Simulation summary

[r2SCAN+rVV10] CaBi2Se4 (R-3m): calculated density = 6.49 g/cc, energy above the lowest-energy combination of other phases = 19 meV/atom, cohesive energy of the solid = 3.55 eV/atom
[HSE06] orthorhombic AgInS2: HSE06 minimum same-k energy spacing from the lowest conduction band to the next near the conduction band minimum (up to 5 eV) = 1.41 eV